DFT results

Ag-Au-Ga compound Ag₄Au₂Ga (Cmmm) / r2SCAN meta-GGA / zz component of the Ga electric-field-gradient tensor in its principal axis system: 6.15 ×10²¹ V/m² / asymmetry parameter of the electric field gradient at Ga: 0.21 / abs(C_Q) for Ga: 25.4 MHz / maximum gallium nuclear quadrupole resonance (NQR) frequency: 12.8 MHz
barium iridium carbide Ba₃IrC₄ (C2/m) / r2SCAN meta-GGA / modulus of rigidity: 16.9 GPa / Young's modulus: 45.5 GPa / Poisson's ratio σ: 0.34 / calculated density: 6.17 g cm⁻³ / bulk modulus under hydrostatic loading: 46.4 GPa / universal anisotropy index A^U: 6.0